Calculated properties

The reaction O-H* + Hf(NMe2)4 → O-Hf(NMe2)3* + HNMe2 (Hf(NMe2)4 = tetrakis(dimethylamido)hafnium) at a full inhibitor layer of bis(dimethylamino)dimethylsilane (bound by SiMe2(NMe2)2 + H* → SiC4H12N* + C2H7N; 1.7 per nm²) on a-HfO₂ with a surface OH coverage of 6.7 per nm² (1.19 nm² supercell, gas pressure 10 Pa) was studied in transition-state theory on optB88-vdW//r2SCAN+rVV10 (remark: not checked against measurements; from a constrained structure, not a true saddle; includes a rearrangement of the surface; one patch of a glass that a learned potential made; the top may be a constrained point on the way into the layer; with estimated vibrations), where its lg(r_net / s⁻¹) per site, competing pathways excluded, T = 150 °C equals -7.2, its lg(r_net / s⁻¹) per site, competing pathways excluded, T = 250 °C equals -7.1 and its lg(r_net / s⁻¹) per site, competing pathways excluded, T = 350 °C equals -7.1.